Simulation summary

compound & space group & system & method & remark & result \\
\hline
amorphous In-Ga-Zn oxide (In:Ga:Zn = 2:2:1) & - & In atom (bonded to 6 O; to 5 O without the defect; 3.56 Å from the defect) at interstitial H (charge -1; as a hydroxyl; nearest metals In at 2.6 Å, Ga at 2.7 Å, In at 2.8 Å, Ga at 2.8 Å and In at 2.8 Å) & HSE06 on r²SCAN geometries & such values missed their lab check, which had only other elements; a learned potential made the glass; metals trap two of the electrons, and in HSE06 such forms are almost never as stable as charge +1; includes a lasting rearrangement of the glass; the sign means little, as η is near 1 & quadrupole coupling C_Q of ¹¹⁵In -165 MHz \\
clean aluminum (111) surface & - & ordered monolayer of the amine C6H7N (R-NH2 → RNH2*, R = phenyl), molecular coverage 3.63 nm⁻², 1 per periodic cell & rev-vdW-DF2 & - & mean number of bonds to the surface 1 per molecule; bond length from the molecule's N to the surface's Al 2.23 Å \\
C & Fd-3m & Nb on C's site, charge -1, spin 1, about Td symmetry, nucleus: C with 3 C at 1.49 Å and 1 Nb at 1.90 Å, 1.9 Å from the atom with the most spin, mean of 4 alike & hybrid DFT (HSE06) & - & principal ¹³C hyperfine value (smallest in size) -11.2 MHz; principal ¹³C hyperfine value (middle in size) -12.0 MHz; principal ¹³C hyperfine value (largest in size) -12.0 MHz; core-polarization part of the isotropic ¹³C hyperfine coupling 2.38 MHz \\
N$_{2}$H$_{4}$* dissociation to 2 NH$_{2}$* on the Ru(0001) surface covered with 5.9 C$_{2}$H$_{5}$ per nm² & - & surface cell area 1.02 nm² & optB88-vdW//rev-vdW-DF2 & the same calculation in rev-vdW-DF2 missed its lab check on clean surfaces' barriers & activation barrier from the adsorbed reactant 0.25 eV; reverse activation barrier from the separately adsorbed products 1.91 eV; energy of the transition state less that on the clean surface, both relative to the gas 1.15 eV \\
Ge-Ge bond oxidation by ClO⁻ in water (Ge cluster model GeH$_{2}$(OH)-GeH$_{3}$) & - & with 3 extra water molecules treated explicitly, 1 mol L⁻¹ etchant, oxidation via a multistep mechanism & r²SCAN-D4/SMD//B3LYP-D4 & this method missed its lab check; only the oxidant's O transfer was searched, and its Cl transfer may be much faster; ωB97M-V's barriers for Ge and SiGe are far above those from measured etch rates & Gibbs energy barrier at 25 °C (largest rise from the reactants or any minimum reached first) 50.9 kJ/mol; log10 of the Eyring rate per bond in s⁻¹ (25 °C, 1 mol/L of etchant) 3.9 \\
Al(CH$_{3}$)$_{3}$* → Al(CH$_{3}$)$_{2}$* + CH$_{3}$* on the (110) face of IrAl, Al/Ir-terminated, with 9.8 F nm⁻² preadsorbed & - & surface cell area 1.02 nm² & harmonic transition-state theory on RPBE//rev-vdW-DF2 & the layer has a lower arrangement that the search missed; the surface itself rearranges; the layer rearranges into a higher form than its reference, and a lower one may exist; the search may have missed a lower arrangement of the layer; may include a further rebuilding of the surface; an earlier saddle may be higher & log10 of the reaction probability per collision from the gas (300 °C, if the layer doesn't block it) -1.5 \\
amorphous Ga-Zn-O with Ga:Zn = 5:1 & - & Ga atom (bonded to 4 O; 3.59 Å from the defect) at interstitial H (charge -1; as H on metal; nearest metals Zn at 1.7 Å, Ga at 1.7 Å, Zn at 2.5 Å, Ga at 2.9 Å and Ga at 3.1 Å) & DFT (r2SCAN) & such values missed their lab check; a learned potential made the glass; usually not the lowest form at this charge & quadrupole coupling C_Q of ⁷¹Ga 19.6 MHz; field-gradient asymmetry η 0.63 \\
2H-aluminum nitride & - & C$_{\mathrm{N}}$–H$_{\mathrm{i}}$, charge +4, C1 symmetry, local vibrational mode: the 2nd highest of 4, a bend or wag of H across its bond to C & DFT (r2SCAN) & the structure may be metastable in r2SCAN & share of the mode's kinetic energy (on the defect's H) 0.88; share of the mode's kinetic energy (on the defect's C) 0.07; share of the mode's kinetic energy (on an N 1.50 Å from the defect's C) 0.04; angle of the motion from the c axis (for the defect's H) 12 degrees \\
hydroxylated rutile SnO2(110), with 4.7 terminal OH and 4.7 bridging OH per nm² & - & reaction O-H* + Sn(tBu)(NMe2)3 → O-Sn(tBu)(NMe2)2* + HNMe2 (first ligand exchange), 1.29 nm² cell & HSE06-D3(BJ)//r²SCAN+rVV10 & r2SCAN+rVV10 missed its lab check on barriers; no saddle was found; sensitive to the slab's thickness; the barrier from the intact adsorbed state is unknown & overall barrier (largest rise from any state to a later one, desorption included) 0.74 eV \\
the reactant complex of the gas-phase protolysis B(CH3)3 + N2H4 → B(CH3)2(NHNH2) + CH4 & - & singlet & ωB97X-D3(BJ) & - & B-C distance (bond that the reaction breaks) 1.62 Å; B-C Mayer bond order (bond that the reaction breaks) 1.18; H-N distance (bond that the reaction breaks) 1.02 Å; H-N Mayer bond order (bond that the reaction breaks) 0.97; B-N distance (bond that the reaction forms) 1.67 Å; B-N Mayer bond order (bond that the reaction forms) 0.76 \\
HfO$_{2}$ (orthorhombic, Pca21, polar) with 6.25% of the anions replaced by S & - & polarization flipped uniformly in a stress-free Hf$_{32}$O$_{60}$S$_{4}$ cell, Pbcm route with oxygen moving to the other side of the cation planes & DFT (PBEsol) & the same calculation in r2SCAN+rVV10 missed its lab check; real films switch at far lower fields & intrinsic coercive field from the path's steepest slope (forward) 12.5 MV/cm; intrinsic coercive field from the path's steepest slope (backward) 12.4 MV/cm \\
4H-silicon carbide & - & W$_{\mathrm{Si}}$, 4H structure, defect on Si_k with net charge +1 and 1 unpaired electron, carrier scattering not included, 1e20 defects per cm³ & PBEsol (partly with r²SCAN force constants) + T-matrix and Boltzmann transport & the same calculation in r2SCAN missed its lab check on dopants that give free carriers; the defect's scattering is probably a little low; leaves out scattering by the defect's spin or reorientation; rough, as its electronic state depends on the k-points; the force constants are rough; sensitive to a small gap between the defect's levels & lattice thermal conductivity at 300 K (perpendicular to c) 95.7 W/(m K); lattice thermal conductivity at 300 K (along c) 83.7 W/(m K) \\
aqueous reaction of water with the GeSe model cluster GeH$_{2}$(OH)-SeGeH$_{3}$ that breaks the Ge–Se bond & - & direct mechanism in pure water, no adduct, 3 extra explicit H2O & r²SCAN-D4/SMD//B3LYP-D4 & this method missed its lab check & Gibbs energy barrier at 25 °C (largest rise from the reactants or any minimum reached first) 62.9 kJ/mol; log10 of the Eyring rate per bond in s⁻¹ (25 °C, in pure water) 1.8 \\
bare, unpassivated (-111) surface of the monoclinic polymorph of ZrO$_{2}$ & - & C atom (bonded to O and Co, and to O of the surface) of intact adsorbed dicobalt hexacarbonyl tert-butylacetylene, coverage 0.75 × 10¹⁴ cm⁻² & PBEsol ΔSCF on r²SCAN+rVV10 geometries & its lab check passed, but had no case like this; at best metastable, as a reacted form is lower; less sure, as electrons probably drifted into a level that the hole pulls down & core-level C 1s binding energy (from the vacuum level of the adsorbate-free surface, calibrated to one measured line) 292.05 eV \\
dimerized Si(100) (2×1) with a single H chemisorbed on every dimer atom & - & one impact of a neutral 5 eV H atom, incidence normal to the surface, impact site 0.1 Å from the uppermost Si atom, passing 0.58 Å from H sitting 1.4 Å above the top and 0.10 Å from Si sitting at the top, target at 0 K, depths relative to the host's topmost atom, positive down & r²SCAN molecular dynamics & the total energy wasn't well conserved; one trajectory, not a mean & kinetic energy of the projectile (at 11.9 fs) 1.35 eV; kinetic energy of the projectile (at 14.9 fs) 2.74 eV; kinetic energy of the projectile (at 22 fs) 1.51 eV; kinetic energy of the projectile (at 29.4 fs) 1.56 eV; kinetic energy of the projectile (at 36.9 fs) 1.55 eV; kinetic energy of the projectile (at 44.8 fs) 1.53 eV \\
TaB2 & P6/mmm & Bi on Ta's site & optB86b-vdW on r²SCAN geometries & not checked against measurements & solution energy (against bulk Bi and bulk Ta) 8.26 eV \\
amorphous Ga-Zn-O with Ga:Zn = 1:1 & - & Zn atom (bonded to 4 O at 1.85 to 2.12 Å), defect-free, melt-quenched sample 4 & r²SCAN with semicore states & such values missed their lab check; a learned potential made the glass & quadrupole coupling C_Q of ⁶⁷Zn 26.8 MHz \\
the reaction cyclo[CH(O)CHCHCH2CHCH]* + O* → cyclo[CH(O)CHCHCHCHCH]* + OH* on Ir(100) & - & - & optB88-vdW//rev-vdW-DF2 & not checked against measurements & reaction energy (each species adsorbed separately) -0.28 eV \\
ZB ZnO containing 16.7% lithium and 16.7% aluminum (cation basis) & - & zero external stress, random alloy modelled by one Zn$_{32}$Li$_{8}$Al$_{8}$O$_{48}$ SQS & HSE06 on r²SCAN+rVV10 geometries & this method missed its lab check & computed band gap (counting any defect levels) 3.01 eV \\
HfO$_{2}$/SiO$_{2}$ gate stack on Si(001) & - & O atom (bonded to 1 Si at 1.56 Å and 1 Hf at 2.01 Å with an angle of 126°; 5.9 Å from the defect's centre; 0.1 Å into the amorphous HfO2 from the SiO2/HfO2 interface nearest the channel's upper face) at an O vacancy (charge 0; 0.9 Å into the amorphous SiO2 from the SiO2/HfO2 interface nearest the channel's upper face) in a stack & hybrid DFT (HSE06) & one small model of the interface; includes a wider rearrangement of the stack; its carriers may lie in a trap of the stack's own; atoms move off their sites; a lower structure may be missing & intrinsic-atomic-orbital (IAO) charge of O (ground state) -0.86 e \\
the reaction Al(CH3CH(CH2)CH3)2(acac)* → Al(CH3CH(CH2)CH3)2* + acac* on Al/Ru-terminated RuAl(110) & - & acac: acetylacetonate & optB88-vdW//rev-vdW-DF2 & the same calculation in rev-vdW-DF2 missed its lab check; the barrier may be too low, as DFT didn't follow the whole path; DFT didn't follow the whole path & activation barrier from the adsorbed reactant 0.97 eV; energy of the transition state relative to the gas-phase reactant -1.44 eV \\
non-crystalline InGaZnO$_{4}$ & - & nearest metal to an H on metal at interstitial H (charge -1) & HSE06 ΔSCF on r²SCAN geometries & not checked against measurements; a learned potential made the glass; without the cell's charged background, about 0.2 eV higher per unit of positive charge; some sites aren't minima in HSE06; some sites include a lasting rearrangement of the glass; most sites probably have a lower form & core-level Ga 2p binding-energy shift (relative to its element's mean in the defect-free film, mean over 18 sites where that is Ga) -0.19 eV; core-level Ga 2p binding-energy shift (relative to its element's mean in the defect-free film, lowest of 18 sites where that is Ga) -0.52 eV; core-level Ga 2p binding-energy shift (relative to its element's mean in the defect-free film, highest of 18 sites where that is Ga) 0.50 eV; core-level Ga 2p binding-energy shift (relative to its element's mean in the defect-free film, mean over the 8 sites where it's bonded to 4 O and 1 H) -0.23 eV \\
O interstitial near the amorphous HfO$_{2}$/amorphous In$_{2}$O$_{3}$ interface & - & at a depth of 0.3 Å in amorphous HfO$_{2}$ from interface 2, bonded to 1 Hf + 2 O for q = +2 and to 3 Hf for q = -2 & hybrid DFT (HSE06) & one site in one model; not converged with the cell's size; its depth differs with its charge; this method missed its lab check & effective correlation energy U (charge 0) 1.81 eV \\
Cl on Se's site beside Cl on Se's site across the layer in free-standing monolayer 2H-WSe2 & - & - & rev-vdW-DF2 & not checked against measurements & formation energy when neutral (from Cl2 gas and solid Se) 1.44 eV \\
supported Re_4 cluster on NH$_{2}$- and NH-covered β-Si$_{3}$N$_{4}$(10-10) (4.5 and 4.5 per nm², respectively) & - & minimum-energy configuration found, non-reacted with the surface & HSE06+D3(BJ)//r²SCAN+rVV10 & the same calculation in r2SCAN+rVV10 missed its lab check; may include a change of the surface itself; rests on an intact structure that is metastable against reacting with the surface & binding energy per atom against isolated adatoms (positive if bound) 2.99 eV; binding energy per atom against free atoms (positive if bound) 3.75 eV; energy to split into adsorbed clusters of 2 and 2 atoms 5.25 eV \\
aqueous-phase reaction of GeH$_{3}$-OH with water that breaks the Ge–O bond & - & associative pathway in pure water, 3 extra explicit H2O & r²SCAN-D4/SMD//B3LYP-D4 & this method missed its lab check; the change with temperature is unreliable & log10 of the Eyring rate per bond in s⁻¹ (80 °C, in pure water) -0.6; log10 of the Eyring rate per bond in s⁻¹ (160 °C, in pure water) 0.5 \\
HZO & No. 2 & Pt$_{\mathrm{Zr}}$, ordered alloy & hybrid DFT (HSE06) & - & lowest stable charge -4 e \\
NH-decorated O vacancy near the interface of monoclinic HfO$_{2}$(001) on an amorphous SiO$_{2}$ layer & - & 0.7 Å inside the m-HfO$_{2}$ layer, measured from interface 1 & DFT (r2SCAN) & one site in one model; a metastable level in HSE06; the same calculation in HSE06 missed its lab check & transition level above valence band of monoclinic HfO2 (+2/+1) 1.33 eV; transition level above valence band of monoclinic HfO2 (+1/0) 1.41 eV; transition level above valence band of monoclinic HfO2 (0/-1) 4.21 eV \\
amorphous Ga-Zn oxide (Ga:Zn = 2:1) & - & O atom (bonded to 1 Ga and 2 Zn; to 2 Ga and 2 Zn without the defect; 3.07 Å from the defect) at interstitial H (charge +1; as a hydroxyl; nearest metals Zn at 2.4 Å, Zn at 2.5 Å, Ga at 2.6 Å, Zn at 2.7 Å and Ga at 3.0 Å) & DFT (r2SCAN) & not checked against measurements; a learned potential made the glass; includes a lasting rearrangement of the glass; without the cell's charged background, about 0.2 eV higher per unit of positive charge; with the core hole its sign may differ & initial-state O 1s binding-energy shift (relative to its element's mean in the defect-free film) -0.14 eV; initial-state O 1s binding-energy shift (relative to the same atom without the defect) -0.07 eV \\
O vacancy near the interface in Hf$_{0.5}$Zr$_{0.5}$O$_{2}$/SiO$_{2}$/Si(001) & - & 0.1 Å into the amorphous SiO2 from interface 2, the first interface of SiO2 with Hf0.5Zr0.5O2, at a site bonded to 1 Hf + 1 Si + 1 Zr & TASK & one site in one model; shallow levels aren't counted & stable charge with the Fermi level at the VBM of Si 2 e; stable charge with the Fermi level at the CBM of Si 1 e \\
amorphous In-Ga-O with In:Ga = 3:1 & - & Ga atom (with a share of the trapped electrons; neighbours O at 1.89, 1.91, 2.05 and 2.10 Å; nearest metal In at 3.05 Å; 1.62 Å from the defect) at an O vacancy (charge 0; the missing O was bonded to 3 In and 1 Ga; nearest metals Ga at 1.6 Å, In at 2.0 Å, In at 2.3 Å, In at 2.7 Å and Ga at 3.4 Å) & DFT (r2SCAN) & such values missed their lab check; a learned potential made the glass; it may ionize in a larger cell & quadrupole coupling C_Q of ⁷¹Ga -15.8 MHz; field-gradient asymmetry η 0.32 \\
CO adsorbed on Si-terminated MnP-type RhSi(011) (axes b < a < c) precovered with 3.8 Cl per nm² & - & 1.58 nm² cell & r²SCAN+rVV10//rev-vdW-DF2 & the same calculation in rev-vdW-DF2 missed its lab check on clean surfaces & adsorption energy (negative if bound) -1.55 eV; change in adsorption energy from the clean surface (positive if weaker) -0.23 eV \\